The band of the bend of SiH bonded to Ge and two Si (2 modes per cell) at the reacting site after the step SiH4(g) → SiH3* + H* (at two bonded surface atoms (bare Ge and bare Ge)) on otherwise H-covered Si(110) (1.3 nm² cell) was studied in r²SCAN+rVV10 (remark: not checked against measurements; this method's intensities are noisy on Si and Ge, and weak ones by twofold or more; the product may have lower forms), where its infrared intensity (per cell, field normal to the surface) equals 1.5 km/mol.